{"formula": "Ta3Nb4Co6", "sg": "R-3m, rhombohedral", "case": "under biaxial strain of -0.75% in the (0001) plane", "xc": "PBEsol", "average DOS within approximately ±0.4 eV of the Fermi level [states/eV per atom]": 1.040, "strain energy Es [meV/atom]": 2.382, "average in-plane stress (tensile positive) [GPa]": -3.258}
{"formula": "Hf2TaMoGe2", "sg": "Pmc2_1, orthorhombic", "xc": "vdW-DF-C09", "average DOS within approximately ±0.4 eV of the Fermi level [states/eV per atom]": 0.294}
{"formula": "Co5O8", "sg": "F-43m", "xc": "MVS", "average DOS within approximately ±0.4 eV of the Fermi level [states/eV per atom]": 0.646, "spin polarization P close to the Fermi level [%]": -75.03, "maximum local spin moment [μB]": 2.949}
{"formula": "HfTiVTa2C5", "sg": "Pm", "xc": "TM", "average DOS within approximately ±0.4 eV of the Fermi level [states/eV per atom]": 0.324}
{"formula": "CuAsTe", "sg": "Pbcn, orthorhombic", "xc": "r2SCAN+rVV10", "average DOS within approximately ±0.4 eV of the Fermi level [states/eV per atom]": 0.185}
{"formula": "Y2Rh6Al3B", "sg": "P-6m2, hexagonal", "xc": "HSE06", "average DOS within approximately ±0.4 eV of the Fermi level [states/eV per atom]": 0.304}
{"formula": "Ag2InSeS2", "sg": "Cc", "xc": "PBEsol", "average DOS within approximately ±0.4 eV of the Fermi level [states/eV per atom]": 0.460}
{"formula": "CaLa3Pt2Si2", "sg": "Pm, monoclinic", "xc": "rev-vdW-DF2", "average DOS within approximately ±0.4 eV of the Fermi level [states/eV per atom]": 0.722}
{"formula": "Mn2IrCo2PtAl2", "sg": "Imma, orthorhombic", "xc": "PBEsol", "average DOS within approximately ±0.4 eV of the Fermi level [states/eV per atom]": 0.407, "spin polarization P close to the Fermi level [%]": 59.56, "maximum local spin moment [μB]": 3.194}
{"formula": "NbMo3Se7Te", "sg": "P3m1, trigonal", "case": "under biaxial strain of -1% in the (0001) plane", "xc": "HSE06+D3(BJ)", "average DOS within approximately ±0.4 eV of the Fermi level [states/eV per atom]": 0.219}
{"formula": "Hf4CuNi3Ge8", "sg": "I-42m, tetragonal", "case": "at the lattice parameters of Hf4CuAg3Ge8", "xc": "PBEsol", "average DOS within approximately ±0.4 eV of the Fermi level [states/eV per atom]": 0.620}
{"formula": "HfTiPt9In", "sg": "I4/mmm, tetragonal", "case": "at 8 gigapascals", "xc": "optPBE-vdW", "average DOS within approximately ±0.4 eV of the Fermi level [states/eV per atom]": 0.422}
{"formula": "Rh4IrPtAl6", "sg": "P4/mmm, tetragonal", "xc": "r2SCAN", "average DOS within approximately ±0.4 eV of the Fermi level [states/eV per atom]": 0.287}
{"formula": "Ni4Cu5Al3", "sg": "P3m1, trigonal", "xc": "HISS+SOC", "average DOS within approximately ±0.4 eV of the Fermi level [states/eV per atom]": 0.289}
{"formula": "IrCo11", "sg": "P-62m, hexagonal", "xc": "r2SCAN", "average DOS within approximately ±0.4 eV of the Fermi level [states/eV per atom]": 0.848, "spin polarization P close to the Fermi level [%]": -65.87, "maximum local spin moment [μB]": 1.829}
{"formula": "BaAg2IrF8", "sg": "P2/m", "case": "+4.5% biaxial strain in the (100) plane", "xc": "PBEsol", "average DOS within approximately ±0.4 eV of the Fermi level [states/eV per atom]": 0.426, "spin polarization P close to the Fermi level [%]": -49.74, "maximum local spin moment [μB]": 0.450, "strain energy Es [meV/atom]": 14.80, "average in-plane stress (tensile positive) [GPa]": 3.327}